Calculated properties

At the Boltzmann equation in PET-MAD, on a structure that the potential relaxed and DFT didn't level, Al4 Cd1 Sb4 Te1 (space group #44) (temperature: 300) shows a coherence fraction κ_C/κ_L at room temperature (MLIP, BTE) of 0.96 %, a four-phonon scattering rate normalized to the total rate for heat-carrying phonons at room temperature (BTE with MLP force constants) of 16.1 %, a κ-weighted median phonon MFP (MLIP, BTE, 300 K) of 61.1 nm, a κ_ph(300 K) along a from Boltzmann transport with a machine-learned force field of 7.98 W m⁻¹ K⁻¹, a lattice thermal conductivity κ_b at room temperature from BTE calculations with an ML potential of 7.82 W m⁻¹ K⁻¹ and a phonon thermal conductivity along the c axis at room temperature from the BTE with an ML potential of 3.79 W m⁻¹ K⁻¹.
At the r2SCAN, quasi-harmonic to first order level, AlB2-type CrB2 (space group P6/mmm) shows an average linear CTE at room temperature (r2SCAN) of 6.7 ppm/K, a mean α_L (r²SCAN, 300–1000 K) of 8.9 ppm/K, a r2SCAN Grüneisen parameter γ at room temperature of 1.30 and an α_V B_T (300 K, r²SCAN) of 4.33 MPa/K. As measured, it has a linear thermal expansion coefficient of 10.5 10⁻⁶/K (hexagonal).